Calculations on the reaction OH* + AcOH → OAc* + H2O (surface group's replacement) on SiO2(101) (α-cristobalite, 4.9 single silanols/nm²) (slab area 1.63 nm² per cell) with r2SCAN+rVV10 yield a new Si-O bond length in the product of 1.66 Å.
With r2SCAN+rVV10, we obtain for the reaction O-H* + Si(NCO)4 → O-Si(NCO)3* + HNCO (first ligand exchange) on hydroxylated α-Al2O3(0001), with 15.3 bridging OH per nm² (1.37 nm² cell) a new Si-O bond length in the product of 1.59 Å.
With r2SCAN+rVV10, we obtain for the etch step (*Si)2(*SiH)Si(NH2) + H2O(g) → (*Si)2Si(NH2)(OH) + *SiH2 (H2O breaking the Si-Si dimer bond) on NH2/H-terminated Si(100)-(2×1) (one of each per dimer, all NH2 on one side of the row) (supercell cross-section 1.18 nm²) a new Si-O bond length in the product of 1.66 Å and a new Si-H bond length in the product of 1.48 Å.